Calculated properties

| Compound | Symmetry | Case | Functional | Remark | Formation energy from the elements [eV atom⁻¹] |
|---|---|---|---|---|---|
| Tl2SiSe3 | P-1 | - | DFT-LDA | doubtful: it includes the strain energy of another functional's geometry | -0.38 |
| Tl6AsPO8 | P3 | - | hybrid DFT (HSE06) | - | -1.37 |
| BeAg2SnTe2S2 | C2 | - | hybrid DFT (HSE06) | - | -0.38 |
| CdGaSbSe | R3m | - | vdW-DF3-opt2 | doubtful: it includes the strain energy of another functional's geometry | -0.33 |
| ScTaGa | P4/nmm | - | DFT (r2SCAN) | - | -0.46 |
| Y2Fe3Al | P6_3/mmc | - | DFT-LDA | doubtful: it includes the strain energy of another functional's geometry | -0.11 |
| Tl2S2Te | Cmc2_1 | - | PET-MAD-S 1.6 (machine-learned potential) | - | -0.32 |
| Ca2Mg5Y | I4/mmm | - | r²SCAN+D3(BJ)-ATM | - | -0.07 |
| Ag3InP2O8 | C2/m | - | GAM | doubtful: it includes the strain energy of another functional's geometry | -1.44 |
| Pd4Cu3Al2 | P-3m1 | - | DFT (r2SCAN) | - | -0.54 |
| Sn5CdTeSe5 | Cm | - | DFT (PBEsol) | - | -0.40 |
| CaPS3 | R-3 | ultrathin sheet, 1 monolayer | SCAN+rVV10 | doubtful: it includes the strain energy of another functional's geometry | -1.21 |
| VIr2 | I41/amd | - | DFT (PBEsol) | - | -0.48 |
| La2AgP2O | C2/m | - | DFT (r2SCAN) | - | -1.88 |
| GdNiO3 | R-3c | - | hybrid DFT (HSE06) | - | -2.30 |
| V5Ir | Cmmm | - | DFT (r2SCAN) | - | -0.36 |
| Ti3Br2Cl4 | P1 | - | PET-OMat-S+D3(BJ) (machine-learned potential) | - | -1.66 |
| Co2Os2Ga | Cm | - | WC | doubtful: it includes the strain energy of another functional's geometry | 0.08 |
| Cs2InBiI6 | R3 | - | hybrid DFT (HSE06) | doubtful | -1.09 |
| Si6CSn3Ge2 | C2 | - | DFT-LDA | doubtful: it includes the strain energy of another functional's geometry | 0.25 |
| Ta2PtPd4 | C2/m | - | DFT (PBEsol) | - | -0.53 |
| MgLaInSiO6 | I-4 | - | RPA@r²SCAN | - | -2.82 |
| La2Y2Zn3Ga | R3m | - | hybrid DFT (HSE06) | - | -0.44 |
| Al2InGaP3Sb | Amm2 | - | r²SCAN+rVV10+SOC | - | -0.45 |